First-principles data

crystal, space group, case, theory, ionisation energy [eV]
niobyl arsenate (100) surface, No. 85, t_film = 16.5 Å, optB86b-vdW, 7.8